With HSE06, we obtain for a substitutional C dopant paired with a substitutional C dopant in α-germanium (overall spin moment 0 μB when the defect charge is 0, 1 μB when it is -1) (remark: a lower electronic state was found; the pair isn't bound at some charges; such values missed their lab check) a relaxation energy (charge 0, from the geometry of charge -1) of 0.74 eV. Calculations on P on O's site in wurtzite ZnO (space group P63mc) (net spin 1 μB at charge +6 and 0 μB at charge +5) with DD-r2SCAN (remark: it has rearranged away from the named sites; the same atoms are lower as another defect; an unsure charge correction; such values missed their lab check) yield a relaxation energy (charge +6, from the geometry of charge +5) of 1.22 eV, a Huang Rhys factor (charge +6, from the geometry of charge +5) of 81, an effective phonon energy (charge +6, along the +6/+5 configuration coordinate) of 13 meV, a relaxation energy (charge +5, from the geometry of charge +6) of 1.01 eV, a Huang Rhys factor (charge +5, from the geometry of charge +6) of 71 and an effective phonon energy (charge +5, along the +6/+5 configuration coordinate) of 12 meV. With DD-r2SCAN, we obtain for an O-site vacancy paired with H in an interstitial position in alpha-quartz silicon(IV) oxide (μ_tot(q = 0) = 1 μB, μ_tot(q = -1) = 0 μB, q = 0 in a metastable atomic configuration) (remark: one charge is never the lowest (negative U); such values missed their lab check) a relaxation energy (charge 0, from the geometry of charge -1) of 2.46 eV and a relaxation energy (charge -1, from the geometry of charge 0) of 2.79 eV. Calculations on a Fe atom occupying an Al lattice site in rhombohedral lanthanum aluminium oxide (overall spin moment 3 μB when the defect charge is +2, 2 μB when it is +1) with HISS (remark: the spin is unsure; such values missed their lab check) yield a relaxation energy (charge +2, from the geometry of charge +1) of 0.78 eV, a Huang Rhys factor (charge +2, from the geometry of charge +1) of 15, an effective phonon energy (charge +2, along the +2/+1 configuration coordinate) of 41 meV, a relaxation energy (charge +1, from the geometry of charge +2) of 0.82 eV, a Huang Rhys factor (charge +1, from the geometry of charge +2) of 16 and an effective phonon energy (charge +1, along the +2/+1 configuration coordinate) of 43 meV. With DD-r2SCAN, we obtain for S on N's site next to a vacancy of Al in wurtzite AlN (space group P63mc) (net spin 1 μB at charge -1 and 0 μB at charge -2) (remark: such values missed their lab check) a relaxation energy (charge -1, from the geometry of charge -2) of 0.83 eV, a Huang Rhys factor (charge -1, from the geometry of charge -2) of 13, an effective phonon energy (charge -1, along the -1/-2 configuration coordinate) of 57 meV, a relaxation energy (charge -2, from the geometry of charge -1) of 0.86 eV, a Huang Rhys factor (charge -2, from the geometry of charge -1) of 12 and an effective phonon energy (charge -2, along the -1/-2 configuration coordinate) of 62 meV. Calculations on a substitutional Ge dopant paired with a substitutional Mg dopant in cubic diamond (carbon) (overall spin moment 1 μB when the defect charge is -1, 0 μB when it is -2) with DD-r2SCAN (remark: it has rearranged away from the named sites; the pair isn't bound at some charges; such values missed their lab check) yield a relaxation energy (charge -1, from the geometry of charge -2) of 0.38 eV, a Huang Rhys factor (charge -1, from the geometry of charge -2) of 6.0, an effective phonon energy (charge -1, along the -1/-2 configuration coordinate) of 63 meV, a relaxation energy (charge -2, from the geometry of charge -1) of 0.44 eV, a Huang Rhys factor (charge -2, from the geometry of charge -1) of 6.5 and an effective phonon energy (charge -2, along the -1/-2 configuration coordinate) of 67 meV. With HSE06, we obtain for a Ca atom occupying a Hf lattice site paired with H in an interstitial position in baddeleyite-type hafnium(IV) oxide (overall spin moment 1 μB when the defect charge is +2, 0 μB when it is +1) (remark: the same atoms are lower as another defect; from an extrapolated curve; such values missed their lab check) a relaxation energy (charge +2, from the geometry of charge +1) of 1.03 eV and a Huang Rhys factor (charge +2, from the geometry of charge +1) of 33. With r2SCAN, we obtain for a Si-site vacancy paired with F in an interstitial position in 4H-carborundum (quasi-cubic Si site, spin moment 2 μB in charge state -1 and 1 μB in charge state -2) (remark: the spin is unsure; such values missed their lab check) a relaxation energy (charge -1, from the geometry of charge -2) of 0.32 eV, a Huang Rhys factor (charge -1, from the geometry of charge -2) of 6.5, an effective phonon energy (charge -1, along the -1/-2 configuration coordinate) of 39 meV, a relaxation energy (charge -2, from the geometry of charge -1) of 0.32 eV, a Huang Rhys factor (charge -2, from the geometry of charge -1) of 5.7 and an effective phonon energy (charge -2, along the -1/-2 configuration coordinate) of 46 meV. Calculations on a Pd atom occupying an In lattice site in zinc-blende indium monophosphide (overall spin moment 2 μB when the defect charge is -1, 1 μB when it is -2) with r2SCAN (remark: the spin is unsure; one charge would lose its carrier to a band; such values missed their lab check) yield a relaxation energy (charge -1, from the geometry of charge -2) of 0.16 eV, a Huang Rhys factor (charge -1, from the geometry of charge -2) of 12, an effective phonon energy (charge -1, along the -1/-2 configuration coordinate) of 11 meV, a relaxation energy (charge -2, from the geometry of charge -1) of 0.15 eV, a Huang Rhys factor (charge -2, from the geometry of charge -1) of 11 and an effective phonon energy (charge -2, along the -1/-2 configuration coordinate) of 11 meV. With DD-r2SCAN, we obtain for a N atom occupying an As lattice site paired with an As-site vacancy in zinc-blende gallium monoarsenide (overall spin moment 0 μB when the defect charge is +3, 1 μB when it is +2) (remark: one charge is never the lowest (negative U); such values missed their lab check) a relaxation energy (charge +3, from the geometry of charge +2) of 0.45 eV, a Huang Rhys factor (charge +3, from the geometry of charge +2) of 35, an effective phonon energy (charge +3, along the +3/+2 configuration coordinate) of 13 meV, a relaxation energy (charge +2, from the geometry of charge +3) of 0.33 eV, a Huang Rhys factor (charge +2, from the geometry of charge +3) of 28 and an effective phonon energy (charge +2, along the +3/+2 configuration coordinate) of 11 meV. Calculations on Pt on B's site in cubic BAs (space group F-43m) with HSE06 (remark: unreliable, as a larger cell changes the relaxation energy greatly) yield a relaxation energy (hole capture at charge -1) of 0.14 eV and a mean phonon energy (hole capture at charge -1) of 47 meV. With HSE06, we obtain for a N atom occupying an O lattice site in anatase (titanium(IV) oxide) (overall spin moment 0 μB when the defect charge is +5, 1 μB when it is +4) (remark: it has rearranged away from the named sites; one charge is never the lowest (negative U); such values missed their lab check) a relaxation energy (charge +5, from the geometry of charge +4) of 1.54 eV, a Huang Rhys factor (charge +5, from the geometry of charge +4) of 37, an effective phonon energy (charge +5, along the +5/+4 configuration coordinate) of 38 meV and an effective phonon energy (charge +4, along the +5/+4 configuration coordinate) of 41 meV.